{"compound": "clean (110) surface of Nb", "system": "reaction N2H4 → NH2* + NH2* (dissociative adsorption), 1.23 nm² simulation cell", "method": "r2SCAN+rVV10", "TS bond length of the N–N bond that is cleaved [Å]": 1.69, "lower bound on the imaginary frequency of the transition state [cm⁻¹]": 598}